Crystal	Symmetry	Functional	C11 [GPa]	C12 [GPa]	C13 [GPa]	C33 [GPa]	C44 [GPa]	C66 [GPa]
IrRhNb$_2$	P4/mmm	r2SCAN	316	240	192	428	122	132